{"formula": "amorphous Al₂O₃ with 7.2 F/nm²", "case": "reaction Al(HCOO)2* + F* → Al vacancy + AlF(HCOO)2(g) at a top Al atom (originally bonded to 2 O and 2 F), simulation cell with a 1.11 nm² cross-section parallel to the surface", "xc": "RPBE//r²SCAN+rVV10", "remark": "not checked against measurements; a state may be metastable; one patch of a glass that a learned potential made; the surface is metastable, as it has a lower form", "E_des of the etch product [eV]": 1.30}
{"formula": "O-terminated TiN(111) with 1 ML O on the sites of the next N layer and H on 1/3 of the O atoms", "case": "reaction OH* + H2 → H* + H2O, cell footprint 0.93 nm², gas pressure set to 10 Pa", "xc": "transition-state theory on rev-vdW-DF2//r²SCAN+rVV10", "remark": "r2SCAN+rVV10 missed its lab check on barriers", "common logarithm of the net per-site reaction rate in s⁻¹ at 150 °C, competition from other reactions ignored": -28.4, "common logarithm of the net per-site reaction rate in s⁻¹ at 250 °C, competition from other reactions ignored": -22.4, "common logarithm of the net per-site reaction rate in s⁻¹ at 350 °C, competition from other reactions ignored": -18.4, "common logarithm of the net per-site reaction rate in s⁻¹ at 450 °C, competition from other reactions ignored": -15.5}
{"formula": "dissociative electron capture by gaseous Nb(O)H₂ to give NbH₂ + O⁻", "xc": "ωB97M-V//ωB97X-D3(BJ)", "remark": "not checked against measurements; unsure, as CCSD(T) disagrees", "minimum energy thermochemically required for the reaction at 0 K [eV]": 6.18}
{"formula": "amorphous Ta₂O₅ surface bearing 4.7 OH groups per nm²", "case": "reaction Ru(tmm)(CO)3 → Ru(tmm)(CO)2* + CO (Ru(tmm)(CO)3 = tricarbonyl(trimethylenemethane)ruthenium) at a full inhibitor layer of trimethoxy(propyl)silane (bound by Si(nPr)(OMe)3 + H* → SiC5H13O2* + CH4O; 1.6 per nm²), cell footprint 1.27 nm², gas pressure set to 10 Pa", "xc": "transition-state theory on rev-vdW-DF2//r²SCAN+rVV10", "remark": "not checked against measurements; an unconfirmed saddle; one patch of a glass that a learned potential made; the slab has a lower form; with estimated vibrations", "Arrhenius activation energy at 250 °C, relative to the adsorbed state [eV]": 1.68, "log10 of the rate constant from the adsorbed state in s⁻¹ at 250 °C": -3.4, "base-10 logarithm of the reverse rate coefficient in s⁻¹ at 250 °C": 8.4, "decadic logarithm of the reaction probability per incident molecule at 250 °C": -16.2}
{"formula": "L11 PtCu", "case": "relaxed using the r2SCAN functional", "xc": "DFT-HSE06", "(ρ₀λ)_a, constant mean free path [×10⁻¹⁶ Ω m²]": 6.85, "ρλ along the c axis at constant λ [×10⁻¹⁶ Ω m²]": 15.7, "resistivity scaling figure of merit ρλ (constant-λ approximation, from orientation-averaged σ) [×10⁻¹⁶ Ω m²]": 8.43}
{"formula": "amorphous SiO₂ surface bearing 4.1 OH groups per nm²", "case": "reaction O-H* + Ru(PhEt)(Et-chd) → O-Ru(PhEt)(Et-chd·H)* (Ru(PhEt)(Et-chd) = (1-ethyl-1,4-cyclohexadiene)(ethylbenzene)ruthenium) at a full inhibitor layer of butylphosphonic acid (bound by BuPO3H2 + OH* → PC4H10O3* + H2O; 3.4 per nm²), less one molecule per cell,, cell footprint 1.45 nm², gas pressure set to 10 Pa", "xc": "transition-state theory on r²SCAN+rVV10", "remark": "not checked against measurements; a spectator ligand has slipped on or left its metal; an unconfirmed saddle; one patch of a glass that a learned potential made; the slab has a lower form; with estimated vibrations", "log10 of the first-order pre-exponential factor for reaction of the adsorbed species in s⁻¹ at 250 °C": 13.0, "log10 of the rate constant from the adsorbed state in s⁻¹ at 250 °C": -4.4}
{"formula": "TiAl", "sg": "P4/mmm", "case": "free-standing 0.45 nm diameter [100] nanowire, indices of the four-atom cell, 4 atoms per repeat, as Al2Ti2, 300 K, current along the wire", "xc": "DFT-r2SCAN", "remark": "not checked against measurements; magnetic here, unlike the bulk, perhaps spuriously", "ballistic conductance G_b [G₀]": 1.19, "ballistic conductance per unit cross-sectional area [×10¹⁵ S/m²]": 0.569, "area-normalized ballistic conductance relative to bulk": 0.667, "conductivity ratio σ/σ_bulk assuming equal, constant relaxation times": 0.404, "percentage of ballistic conductance carried by majority-spin electrons [%]": 0.0}
{"formula": "O at the coincidence interface of Cu(111) with Ti(0001)", "case": "one solute atom per 0.66 nm², matched at 4:3 surface cells, rotated by 30°, Ti strained by -0.6% and -0.6%", "xc": "DFT-r2SCAN", "remark": "not checked against measurements; an idealized interface, with no sites tried inside the Ti", "lowest segregation energy, referenced to an interstitial site in bulk Cu (negative values favour segregation) [eV]": -4.62}
{"formula": "gas-phase reaction GaCl3(AsH3) → GaCl3 + AsH3", "xc": "ωB97M-V//PBE0-D3(BJ)", "remark": "this method missed its lab check", "ΔH_diss(298 K) of the bond [kJ/mol]": 48.9, "ΔG (298 K, 1 bar) [kJ/mol]": 9, "ΔG (500 K, 1 bar) [kJ/mol]": -21, "ΔG (700 K, 1 bar) [kJ/mol]": -50}
{"formula": "gaseous BMe(PH3)", "case": "name: methyl(phosphine)boron", "xc": "binary-encounter-Bethe (BEB) theory on Hartree-Fock orbitals with an ωB97M-V threshold", "remark": "not checked against measurements; a ground state's spin is unsure", "8 eV total electron ionisation (EI) cross-section [Å²]": 0.338, "10 eV total electron ionisation (EI) cross-section [Å²]": 1.08, "12 eV total electron ionisation (EI) cross-section [Å²]": 1.70, "15 eV total electron ionisation (EI) cross-section [Å²]": 2.64, "20 eV total electron ionisation (EI) cross-section [Å²]": 4.98, "30 eV total electron ionisation (EI) cross-section [Å²]": 8.05}
{"formula": "In-Ga-Zn oxide (amorphous, 2:2:1 metal atomic ratio)", "case": "O atom (bonded to 1 In, 1 Ga and 2 Zn; 3.74 Å from the defect) at interstitial H (charge -1; as a hydroxyl; nearest metals Ga at 2.4 Å, In at 2.4 Å, Zn at 2.5 Å, Zn at 2.7 Å and In at 3.1 Å)", "xc": "DFT-r2SCAN", "remark": "such values missed their lab check; a learned potential made the glass; metals trap two of the electrons, and in HSE06 such forms are almost never as stable as charge +1; includes a lasting rearrangement of the glass", "C_Q (e²qQ/h) of ¹⁷O [MHz]": -3.51, "EFG asymmetry parameter η": 0.76}
{"formula": "monoclinic (P21/c) ZrO2 with Sr on 3.12% of the cation sites and Mo on 3.12% of the cation sites", "case": "stress-free, one quasi-random Zr30SrMoO64 cell", "xc": "r²SCAN+rVV10", "remark": "not checked against measurements", "K_VRH [GPa]": 155, "VRH shear modulus [GPa]": 89}
{"formula": "Ag", "sg": "Fm-3m", "case": "Mn on Ag's site", "xc": "DFT-PBEsol", "on-site magnetic moment of the Mn point defect, component along the net moment of the supercell [μB]": 4.07}
{"formula": "zinc-blende InAs", "sg": "F-43m", "case": "Sn on As's site, charge -1, no free-carrier scattering, 1e20 defects/cm³", "xc": "PBEsol (partly with r²SCAN force constants) + T-matrix and Boltzmann transport", "remark": "the same calculation in r2SCAN missed its lab check on dopants that give free carriers; the host's gap nearly or wholly closes in this functional", "mean inverse phonon lifetime at 0.5 THz from the defect mass difference alone [ns⁻¹]": 0.012, "mean inverse phonon lifetime at 1 THz from the defect mass difference alone [ns⁻¹]": 0.44, "mean inverse phonon lifetime at 1.5 THz from the defect mass difference alone [ns⁻¹]": 4.3, "mean inverse phonon lifetime at 2 THz from the defect mass difference alone [ns⁻¹]": 2.2}
{"formula": "MeOH adsorbed on amorphous HfO2 with 6.7 OH per nm²", "case": "coverage 0.84 per nm², intact", "xc": "HSE06-D3//r²SCAN+rVV10", "remark": "not checked against measurements; one small patch, and a learned potential made the glass", "electronic adsorption energy ΔE_ads, exothermic negative [eV]": -1.05}
{"formula": "CH₃CH(CH₃)NCCHNC(C)CH₃* → CH₃CH(CH₃)NCCHN* + CH₃CC* on Al/Co-terminated CoAl(110)", "xc": "harmonic transition-state theory on r²SCAN+rVV10//rev-vdW-DF2", "remark": "the same calculation in rev-vdW-DF2 missed its lab check on barriers; the energy of spin polarization is rev-vdW-DF2's; the program warned about an electronic state; the slab's lower magnetic state isn't used", "log10 of the reverse rate constant in s⁻¹ at 300 °C, per site at unit coverages": 3.9}
{"formula": "Cu", "sg": "Fm3̄m", "case": "Sb on Cu's site at the top of the slip by 1/2[1-10] on (110)", "xc": "RPBE on r²SCAN geometries", "remark": "not checked against measurements", "segregation energy at the site closest to the fault plane (negative = bound) [eV]": -0.229}
{"formula": "amorphous InGaZnO4 (cooled at 3 K/ps)", "case": "O atom (neighbours Ga at 1.74 Å (which has 3 O), Zn at 1.95 Å (4 O), Zn at 2.00 Å (4 O); 3.03 Å from the defect) at an O vacancy (charge +2; the missing O was bonded to 1 In, 1 Ga and 1 Zn; nearest metals Zn at 2.2 Å, Ga at 2.5 Å, In at 2.7 Å, Ga at 3.2 Å and In at 3.4 Å)", "xc": "LAK ΔSCF on r²SCAN geometries", "remark": "not checked against measurements; a learned potential made the glass; without the cell's charged background, about 0.2 eV higher per unit of positive charge", "O 1s core-level binding energy shift relative to the O average in the defect-free film [eV]": 0.47}
{"formula": "amorphous GaZnO_x (Ga/Zn = 1/2)", "case": "O atom (neighbours Ga at 1.83 Å (which has 4 O), Zn at 1.93 Å (4 O), Zn at 2.00 Å (4 O); 2.56 Å from the defect) at interstitial H (charge 0; as H on metal; nearest metals Zn at 1.9 Å, Zn at 1.9 Å, Zn at 2.8 Å, Ga at 2.9 Å and Ga at 3.4 Å)", "xc": "LAK on r²SCAN geometries", "remark": "a learned potential made the glass; the structure isn't a minimum in HSE06; this form is never the stable one in HSE06", "¹⁷O isotropic hfcc [MHz]": -12.3, "¹⁷O hyperfine principal value (smallest in magnitude) [MHz]": -4.1, "¹⁷O hyperfine principal value (intermediate in magnitude) [MHz]": -4.2, "largest-magnitude principal value of the ¹⁷O hyperfine tensor [MHz]": -28.5}
{"formula": "magnesium substituted on the Cu sublattice at the symmetric (101)[010] tilt grain boundary in θ-CuAl₂", "case": "1.08 solute atoms/nm²", "xc": "DFT-r2SCAN", "remark": "a lower structure of the clean boundary exists", "closest Mg-Cu approach [Å]": 2.55, "closest Mg-Al approach [Å]": 2.68, "grain boundary expansion relative to the clean boundary, measured along the boundary normal [Å]": 0.10}
{"formula": "cleavage of the Si–N bond of the silicon nitride cluster model Si(NHSiH₃)(OH)₂-NHSiH₃ by HF in aqueous solution", "case": "microsolvated by 3 extra waters, 1 mol/L etchant, associative route", "xc": "ωB97M-V/C-PCM//B3LYP-D4", "remark": "this method missed its lab check; another path, with a much lower barrier, may be taken instead; ωB97M-V's Si-N barriers are far below those from measured etch rates", "activation free energy at 25 °C (largest rise from the reactants or any earlier minimum) [kJ/mol]": 57.2, "log10 of the reaction rate per bond in 1/s from the Eyring equation at 25 °C with 1 M etchant": 2.8}
{"formula": "amorphous In-Ga-Zn oxide (In:Ga:Zn = 1:1:2)", "case": "O atom (of a hydroxyl; neighbours Zn at 1.97 Å (which has 6 O), Ga at 2.17 Å (5 O), In at 2.22 Å (5 O); H at 1.000 Å; 1.0 Å from the defect) at interstitial H (charge -1; as a hydroxyl; nearest metals Zn at 2.5 Å, Zn at 2.5 Å, Zn at 2.6 Å, Ga at 2.7 Å and In at 2.8 Å)", "xc": "HSE06 on r²SCAN geometries", "remark": "such values missed their lab check; a learned potential made the glass; metals trap two of the electrons, and in HSE06 such forms are almost never as stable as charge +1; includes a lasting rearrangement of the glass", "C_Q (e²qQ/h) of ¹⁷O [MHz]": -4.62, "EFG asymmetry parameter η": 0.55}
{"formula": "GaN:O (P63mc, [O] = 2.7×10²¹ cm⁻³, 6.25% of N sites)", "case": "without spin-orbit coupling, periodic arrangement of neutral dopant atoms, undoped bulk r2SCAN cell dimensions", "xc": "TASK on r²SCAN geometries", "remark": "the same calculation in HSE06 missed its lab check", "theoretical bandgap shift upon doping, measured between the host-like band edges [eV]": -0.377}
{"formula": "ZnTe", "sg": "F4̄3m", "case": "I on Te's site at the coherent twin boundary on (111), rotation-type twin, total supercell charge +1", "xc": "DFT-r2SCAN", "QTAIM charge of I in the site adjacent to the fault plane [e]": -0.48, "d_NN(I), site closest to fault plane [Å]": 2.886, "Bader charge on I in the bulk-like region far from the fault [e]": -0.48, "nearest-neighbor distance of I far from the fault [Å]": 2.888}